DFT results

Mo<sub>2</sub>RuAl<sub>4</sub>B<sub>2</sub> (Pmmn), spin-orbit: if heavy by r²SCAN -> 300 K resistivity of 8-nm-wide square nanowires from r2SCAN, corrected for spin-orbit interaction where applicable 34.7 μΩ·cm
ScBe<sub>2</sub>C<sub>2</sub> (P-3m1), spin-orbit: if heavy by r²SCAN -> 300 K resistivity of 8-nm-wide square nanowires from r2SCAN, corrected for spin-orbit interaction where applicable 22.0 μΩ·cm